Computed values

Crystal  Space group  System  Method  Remark  Result
wurtzite zinc monoxide  -  complex of Zn-site Cu and a Zn-site vacancy (Cu_Zn–V_Zn), charge -1, spin 1, about Cs symmetry, nucleus: O with 1 Cu at 1.91 Å and 3 Zn at 2.01 to 2.03 Å, 1.91 Å from the atom with the most spin, mean of 2 alike  r2SCAN on HSE06 geometries  in a test radical the isotropic part was over 25% off the all-electron value  isotropic part of the ¹⁷O hyperfine tensor -26.8 MHz; ¹⁷O anisotropic HFCC A_aniso (A∥ = A_iso + 2A_aniso) -14.6 MHz
alpha-quartz SiO2  P3221  Be on Si's site, charge -1, spin 1/2, about C1 symmetry, nucleus: O with 2 Si at 1.61 to 1.63 Å, 4.8 Å from the atom with the most spin  PBEsol on HSE06 geometries  -  isotropic part of the ¹⁷O hyperfine tensor -7.46 MHz; ¹⁷O anisotropic HFCC A_aniso (A∥ = A_iso + 2A_aniso) -5.34 MHz; ¹⁷O quadrupole coupling constant -5.21 MHz; spin density integrated over the atom's Voronoi cell 0.032 electrons
beta-gallium sesquioxide  C2/m  O-site C (C_O), charge +3, spin 1/2, on the O site with 3 Ga at a mean 1.91 Å, about C1 symmetry, nucleus: O with 1 C at 1.40 Å and 2 Ga at 1.95 to 2.04 Å, 1.4 Å from the atom with the most spin  DD-PBE0 on HSE06 geometries  this charge is never the stable one  isotropic part of the ¹⁷O hyperfine tensor -24.2 MHz; ¹⁷O anisotropic HFCC A_aniso (A∥ = A_iso + 2A_aniso) -17.2 MHz; ¹⁷O quadrupole coupling constant 8.33 MHz; spin density integrated over the atom's Voronoi cell 0.095 electrons
monoclinic hafnium(IV) oxide  P21/c  complex of an O interstitial and an O interstitial (O_i–O_i), charge +1, spin 1/2, about C1 symmetry, nucleus: O with 1 O at 1.37 Å and 3 Hf at 2.21 to 2.82 Å, part of the defect and with the most spin  DD-PBE0 on HSE06 geometries  -  isotropic part of the ¹⁷O hyperfine tensor -42.7 MHz; ¹⁷O anisotropic HFCC A_aniso (A∥ = A_iso + 2A_aniso) -104 MHz; spin density integrated over the atom's Voronoi cell 0.560 electrons
indium gallium zinc oxide (InGaZnO4)  P2/m  Ga interstitial (Ga_i), Ga and Zn ordered in rows, charge +2, spin 1/2, about Cs symmetry, nucleus: O with 2 Ga at 1.93 to 2.03 Å and 2 In at 2.27 Å, 3.07 Å from the atom with the most spin  DD-PBE0 on HSE06 geometries  this charge is never the stable one  isotropic part of the ¹⁷O hyperfine tensor -81.8 MHz; ¹⁷O anisotropic HFCC A_aniso (A∥ = A_iso + 2A_aniso) -10.6 MHz; ¹⁷O quadrupole coupling constant -1.94 MHz; spin density integrated over the atom's Voronoi cell 0.073 electrons
monoclinic zirconium(IV) oxide  P21/c  N interstitial (N_i), charge +2, spin 1/2, about C1 symmetry, nucleus: O with 4 Zr at 2.10 to 2.27 Å, 2.46 Å from the atom with the most spin  hybrid DFT (HSE06)  -  isotropic part of the ¹⁷O hyperfine tensor -12.5 MHz; ¹⁷O anisotropic HFCC A_aniso (A∥ = A_iso + 2A_aniso) -3.40 MHz; ¹⁷O quadrupole coupling constant -1.09 MHz; quadrupole asymmetry parameter 0.45; spin density integrated over the atom's Voronoi cell 0.019 electrons; s-orbital spin population in the atom's PAW sphere 0.002 electrons
α-Al2O3  R-3c  C on Al's site next to interstitial H, charge -1, spin 1/2, about C1 symmetry, nucleus: O with 1 C at 1.42 Å and 3 Al at 1.93 to 2.02 Å, 1.42 Å from the atom with the most spin  DD-PBE0 on HSE06 geometries  this charge is never the stable one  isotropic part of the ¹⁷O hyperfine tensor -25.0 MHz; ¹⁷O anisotropic HFCC A_aniso (A∥ = A_iso + 2A_aniso) -11.6 MHz; ¹⁷O quadrupole coupling constant -7.84 MHz; spin density integrated over the atom's Voronoi cell 0.059 electrons
anatase titanium(IV) oxide  -  Ti-site vacancy (V_Ti), charge -1, spin 1/2, about Cs symmetry, nucleus: O with 2 Ti at 1.79 to 1.82 Å, 2.62 Å from the atom with the most spin, mean of 2 alike  DD-PBE0 on HSE06 geometries  this charge is never the stable one; the state is in doubt  isotropic part of the ¹⁷O hyperfine tensor -5.29 MHz; ¹⁷O anisotropic HFCC A_aniso (A∥ = A_iso + 2A_aniso) -1.54 MHz; ¹⁷O quadrupole coupling constant -0.85 MHz; spin density integrated over the atom's Voronoi cell 0.008 electrons
HfSiO4  I41/amd  Al on Si's site, charge 0, spin 1/2, about Cs symmetry, nucleus: O with 1 Al at 1.82 Å and 2 Hf at 2.20 to 2.35 Å, with the most spin  r2SCAN on HSE06 geometries  a lower, rearranged state exists; in a test radical the isotropic part was over 25% off the all-electron value  isotropic part of the ¹⁷O hyperfine tensor -80.2 MHz; ¹⁷O anisotropic HFCC A_aniso (A∥ = A_iso + 2A_aniso) -102 MHz
rutile germanium(IV) oxide  -  Ge-site Cu (Cu_Ge), charge -1, spin 1, about D2h symmetry, nucleus: O with 3 Ge at 1.87 to 1.91 Å, 4.43 Å from the atom with the most spin, mean of 8 alike  DD-PBE0 on HSE06 geometries  -  isotropic part of the ¹⁷O hyperfine tensor -0.82 MHz; ¹⁷O anisotropic HFCC A_aniso (A∥ = A_iso + 2A_aniso) -0.65 MHz; ¹⁷O quadrupole coupling constant 8.13 MHz; spin density integrated over the atom's Voronoi cell 0.006 electrons
diamond cubic Si  Fd-3m  S on Si's site next to interstitial O, charge +1, spin 1/2, about C1 symmetry, nucleus: O with 2 Si at 1.60 to 1.64 Å, part of the defect, 3.88 Å from the atom with the most spin  PBEsol on HSE06 geometries  -  isotropic part of the ¹⁷O hyperfine tensor -0.66 MHz; ¹⁷O anisotropic HFCC A_aniso (A∥ = A_iso + 2A_aniso) -0.64 MHz; ¹⁷O quadrupole coupling constant -4.78 MHz; spin density integrated over the atom's Voronoi cell 0.005 electrons
ordered Hf0.5Zr0.5O2  Pc  O-site C (C_O), polar orthorhombic phase, Hf and Zr in alternate (001) planes, charge -1, spin 1/2, on the O site with 2 Hf and 2 Zr at a mean 2.19 Å, about C1 symmetry, nucleus: O with 2 Zr at 2.02 to 2.16 Å and 1 Hf at 2.15 Å, 2.84 Å from the atom with the most spin  hybrid DFT (HSE06)  this charge is never the stable one  isotropic part of the ¹⁷O hyperfine tensor -6.46 MHz; ¹⁷O anisotropic HFCC A_aniso (A∥ = A_iso + 2A_aniso) -2.59 MHz; ¹⁷O quadrupole coupling constant 1.54 MHz; quadrupole asymmetry parameter 0.62; spin density integrated over the atom's Voronoi cell 0.015 electrons; s-orbital spin population in the atom's PAW sphere 0.001 electrons
beta-trisilicon tetranitride  P63/m  complex of N-site O and the O interstitial (O_N–O_i), charge 0, spin 1/2, on the N site with 3 Si at a mean 1.73 Å, about Cs symmetry, nucleus: O with 1 Si at 1.64 Å, part of the defect and with the most spin  DD-PBE0 on HSE06 geometries  -  isotropic part of the ¹⁷O hyperfine tensor -47.1 MHz; ¹⁷O anisotropic HFCC A_aniso (A∥ = A_iso + 2A_aniso) -106 MHz; ¹⁷O quadrupole coupling constant -10.8 MHz; spin density integrated over the atom's Voronoi cell 0.653 electrons
bixbyite diindium trioxide  Ia-3  In-site Cr (Cr_In), charge 0, spin 3/2, on the In site with 6 O at a mean 2.18 Å, about S6 symmetry, nucleus: O with 1 Cr at 2.05 Å and 3 In at 2.16 to 2.23 Å, 2.05 Å from the atom with the most spin, mean of 6 alike  hybrid DFT (HSE06)  -  isotropic part of the ¹⁷O hyperfine tensor 2.48 MHz; ¹⁷O anisotropic HFCC A_aniso (A∥ = A_iso + 2A_aniso) 1.17 MHz; ¹⁷O quadrupole coupling constant 1.55 MHz; quadrupole asymmetry parameter 0.67; spin density integrated over the atom's Voronoi cell 0.004 electrons; s-orbital spin population in the atom's PAW sphere -0.001 electrons